RPBE + harmonic transition-state theory on rescaled r2SCAN geometries and vibrations gives diffusion of interstitial B in scandium trialuminide (Pm-3m, #221) (p(B2H6) = p(H2) = 1 bar, assuming a dilute solution and no compound formation) (remark: not checked against measurements) a log10 P (permeability in atoms/m/s, T = 100 °C) of -11.9 and a log10 P (permeability in atoms/m/s, T = 400 °C) of 5.7. r2SCAN ΔSCF on r2SCAN+rVV10 geometries gives a C atom (bonded to O and Co, and to Si of the surface) of intact adsorbed CoCp(CO)2 on bare NiSi(010), in the setting Pnma, whose b is the shortest axis (coverage 0.89 per nm²) (remark: not checked against measurements; the thin slab distorts; the surface is metastable, as it has a lower form; partly dissociated, with a bond stretched by over 18%; a bond of the surface opens) a C 1s BE shift with respect to C bonded to O and Co in CoCp(CO)2 vapor, with the adsorbate-free surface's WF added of -2.61 eV, an initial-state part of the C 1s shift (relative to C bonded to O and Co in gaseous CoCp(CO)2, after adding the adsorbate-free surface's work function) of 0.44 eV and a final-state (screening) part of the C 1s shift (relative to C bonded to O and Co in gaseous CoCp(CO)2, after adding the adsorbate-free surface's work function) of -3.05 eV. r2SCAN+rVV10 gives the etch step (*O)SiF3 + HCl(g) + NH3(g) → *OH + NH3(g) + SiClF3(g) (HCl breaking the last Si-O back bond, with NH3 as the proton's relay; once the site has reacted with 2 HF) on noncrystalline SiO2 surface with 4.1 OH per 100 Å² (Si site with initial Si-F bond lengths of 1.56, 1.57 and 1.57 Å and Si-O of 1.60 Å, cleavage of the 1.60 Å bond, 1.45 nm² surface cell) (remark: one patch of a glass that a learned potential made; one site of one small amorphous model; the saddle covers only a later part of the step; the surface is metastable, as it has a lower form) a change Δp in the outward component of the cell's electric dipole moment from the starting surface to the activated complex of 0.33 e Å. DFT (r2SCAN) gives a Zn atom (neighbours O at 1.91, 1.94, 1.97 and 2.02 Å; nearest metal Ga at 2.97 Å; 4.32 Å from the defect) at an O vacancy (charge +1; the missing O was bonded to 2 Ga and 1 Zn; nearest metals Ga at 1.8 Å, Zn at 2.4 Å, Ga at 3.0 Å, Ga at 3.1 Å and Ga at 3.2 Å) in amorphous ternary oxide containing gallium and zinc in a mole ratio of 2 to 1 (remark: not checked against measurements; a learned potential made the glass; the isotropic part lacks core polarization; this form is never the stable one in HSE06) an isotropic ⁶⁷Zn hyperfine coupling constant of 8.7 MHz, a ⁶⁷Zn hyperfine tensor eigenvalue closest to zero of 7.9 MHz, a principal ⁶⁷Zn hyperfine coupling constant of intermediate magnitude of 8.2 MHz and a principal value of A(⁶⁷Zn) with the largest magnitude of 10.0 MHz.